B7 P3 Sb4 (space group R3m, rhombohedral)
functional: PET-MAD-S 1.6+D3(BJ) (machine-learned potential)
B_0: 133 GPa

Hf1 S1 Se1 (space group P3m1, trigonal)
functional: rev-vdW-DF2
B_0: 39 GPa

Cs1 K1 Nb2 O6 (space group P4/mmm, tetragonal)
functional: MACE-MPA-0 (machine-learned potential)
B_0: 158 GPa

Cu2 Se4 Zn1 Zr1 (space group I4̄2m, tetragonal)
functional: PET-MAD-S 1.6 (machine-learned potential)
B_0: 66 GPa

Ga1 In3 S1 Se3 (space group P3m1, trigonal)
functional: PET-OMat-S+D3(BJ) (machine-learned potential)
B_0: 31 GPa

Ca6BiSiN2 (space group Fm-3m)
functional: MACE-MPA-0 (machine-learned potential)
B_0: 47 GPa

Co6 Si3 Sn3 Ti1 (space group P3m1, trigonal)
functional: PET-OMat-S (machine-learned potential)
B_0: 159 GPa

platinum disulphide (PtS₂) (space group P3̄m1, trigonal)
functional: LDA
B_0: 88 GPa

Al1 Ga1 In2 O6 (space group R3, rhombohedral)
functional: GGA-PBE
B_0: 162 GPa

Cd1 Te4 Zn3 (space group P4̄3m, cubic)
functional: r2SCAN+D3(BJ)
B_0: 49 GPa

zinc(II) chloride (ZnCl₂) (space group R3̄m, rhombohedral)
functional: r2SCAN+D3(BJ)-ATM
B_0: 26 GPa
observed: ZnCl2 (distorted CdI2 type): bulk modulus 45 GPa (high-pressure phase)

NiGe (space group Pm-3m)
functional: GGA-PBEsol
B_0: 155 GPa

Co2 Fe2 Ni7 Pt1 (space group Pmm2, orthorhombic)
functional: EAM (force field)
B_0: 176 GPa

GaP (space group P63/mmc)
functional: PBE+D4
B_0: 96 GPa
observed: GaP (cubic, F-43m): bulk modulus 89 GPa

PtCu4 (space group Immm)
functional: GGA-PBEsol
B_0: 189 GPa

rutile tin(IV) oxide
functional: GGA-PBEsol
B_0: 191 GPa
observed: bulk modulus 205 GPa